Simulation summary

La4Sr2Sb3O2 (I4/mmm, No. 139) by r2SCAN+rVV10 -> density of states at the Fermi energy including spin-orbit interaction 0.25 per eV per atom